Computed values

Crystal & Case & Theory & Transition-state Bader charge of the reacting Ti atom [e] & Transition-state Bader charge of the reacting O atom [e] & Transition-state Bader charge of the reacting Zr atom [e] & Transition-state Bader charge of the reacting N atom [e] \\
\hline
pristine (100) surface of TiN & reaction [C5H7O2]* + Zr(NMe2)4 → NMe2* + [C5H7O2]Zr(NMe2)3* (Zr(NMe2)4 = tetrakis(dimethylamido)zirconium) at a full inhibitor layer of acetylacetone (enol) (bound by Hacac → C5H7O2* + ½ H2; 3.4 per nm²), less one molecule per cell,, 1.78 nm² cell & r2SCAN+rVV10 & 2.00 & -1.27 & 2.45 & -1.19 \\